Computed values

AlIn (Pmma) | HSE06 (remark: doubtful: it includes the strain energy of another functional's geometry) | energy of mixing from Al and In in the P63/mmc structure 164.9 meV/atom